Calculated properties

Ba4ZnHgAsP3 (P1, triclinic)
functional: r2SCAN
remark: doubtful: it includes the strain energy of another functional's geometry
excess enthalpy over a mechanical mixture of P1 Ba4Hg2AsP3 and P1 Ba4Zn2AsP3: 8.821 meV/atom